PET-OMat-S+D3(BJ) (machine-learned potential) gives Sn3Ge2SiN8 [Pm] a ΔEf of -0.12 eV/atom. DFT (LDA) gives a neutral F interstitial in ordered Na0.5Li1.5S [Fd-3m] (24-atom cell) a total magnetic moment per cell of 1.001 Bohr magnetons and a largest single-site spin moment (m_max) of 0.103 Bohr magnetons. DFT (r2SCAN) predicts that Sc2GaN3 (001) [I4/mmm] (19.7 Å film) has an E_vac − E_CBM of 2.94 eV. DFT-PBEsol gives a substitutional Al impurity at the Si site (site 2 of 3) in a sheet of Si3H (1 in 24) (remark: doubtful: the moment doesn't fit the electron count, so bands are partly filled on this k-mesh) a total magnetic moment per cell of 0.556 Bohr magnetons and a largest single-site spin moment (m_max) of 0.043 Bohr magnetons.